Simulation summary

When the (100) surface of Fe3Al2B2 in Cmmm (7.2 Å film) is calculated with DFT-PBEsol, the calculated electronic band gap is 0.00 eV.

We ran HSE12s on MnSn4Te5(110) in I4 (slab thickness = 13.8 Å) (remark: not the ground state) and found that its calculated electronic band gap is 0.81 eV.

When Pt3Rh(111) in Pm-3m (slab thickness = 9.0 Å) is calculated with r2SCAN+SOC, the calculated electronic band gap is 0.00 eV.

We ran DFT-HSE06 on the (010) surface of Tl2Cu2HfS4 in C2/m (5.6 Å film) and found that its calculated electronic band gap is 2.05 eV.

We ran DFT (LDA) on the (100) surface of SrHfPt in P4/nmm (4.7 Å film) and found that its calculated electronic band gap is 0.00 eV.

We ran PBEsol+DMFT on AsNiZn(001) in P4/nmm (slab thickness = 16.6 Å) and found that its calculated electronic band gap is 0.00 eV.

When ordered Hf0.5Zr0.5Ge in Pmc21 is calculated with HISS, the calculated electronic band gap is 0.00 eV.

When the (11-20) surface of In3Ga2As4Sb in R3m (8.5 Å film) is calculated with r2SCAN+rVV10, the calculated electronic band gap is 1.24 eV.